First-principles data

With DFT-r2SCAN, we obtain for Sr4Rh4PbSi3 (I4mm) a heat of formation of -0.7 eV per atom.
With DFT-r2SCAN, we obtain for Al6P5As (Pmm2) a heat of formation of -0.7 eV per atom.